Simulation summary

Crystal & Space group & System & Theory & Remark & Electron effective mass [m_0] \\
\hline
InTe & P-6m2 & sheet, 1 layer & r2SCAN+D3(BJ) & doubtful & 0.34 \\
ε-indium(II) selenide & - & sheet, 1L & DFT (LDA) & - & 0.17 \\
monoclinic magnesium metagermanate (MgGeO₃) & C2/m & - & DFT-PBEsol & - & 0.34 \\
SnBiSbTe4 & R3m & - & DFT-PBEsol & doubtful: the gap is so narrow that the bands may be inverted & 0.10 \\